An O atom (bonded to 2 In and 2 Zn; 3.23 Å from the defect) at an O vacancy (charge 0; the missing O was bonded to 1 Ga and 2 Zn; nearest metals Ga at 1.5 Å, Zn at 1.7 Å, Zn at 1.9 Å, Ga at 2.7 Å and Ga at 2.7 Å) in amorphous InGaZnO4 quenched at 270 K/ps was studied in DFT-r2SCAN (remark: such values missed their lab check; a learned potential made the glass; includes a lasting rearrangement of the glass), where its ¹⁷O C_Q equals 3.02 MHz and its ηQ equals 0.67. The reaction In(CH3)3(g) + NH2* → NH(In(CH3)2)* + CH4(g) (exchange with a surface group; the two bonds swap partners) at a surface Ga atom on (0001) surface of GaN, hydrogen-terminated away from the reaction site (θ(H) = 3/4, H adsorbed on a neighbouring Ga atom, in-plane cell area 1.05 nm²) was studied in ωB97M-V//r²SCAN+rVV10 (remark: not checked against measurements; a higher saddle may lie on the way; the saddle covers only a later part of the step; the surface rearranged as it relaxed), where its barrier height with respect to an intermediate equals 2.00 eV, its energy of the transition state above the separated reactants equals -0.86 eV, its reverse barrier relative to an intermediate state equals 0.77 eV and its overall energy barrier including desorption (largest rise from any state to a later one) equals 2.00 eV. Within r²SCAN+rVV10, 3-hexyne adsorbed on Cu(111) (clean surface) (lateral cell area: 0.88 nm²) is found to have an adsorption energy for molecular (undissociated) adsorption, negative if favorable of -1.90 eV. The reaction O-H* + RuO4 → O-RuO3(OH)* on (101)-oriented α-cristobalite SiO2 with single ≡Si–OH groups at a surface concentration of 4.9 nm⁻² (A = 1.63 nm², P = 10 Pa) was studied in transition-state theory on ωB97M-V//r²SCAN+rVV10 (remark: r2SCAN+rVV10 missed its lab check on sticking probabilities; its electronic state is in doubt; the product can fall back, so it assumes a further step that takes 1 s), where its base-10 logarithm of the per-site net rate in s⁻¹ at 150 °C, assuming no competing reactions equals -21.4, its base-10 logarithm of the per-site net rate in s⁻¹ at 250 °C, assuming no competing reactions equals -19.7, its base-10 logarithm of the per-site net rate in s⁻¹ at 350 °C, assuming no competing reactions equals -18.5 and its base-10 logarithm of the per-site net rate in s⁻¹ at 450 °C, assuming no competing reactions equals -17.6.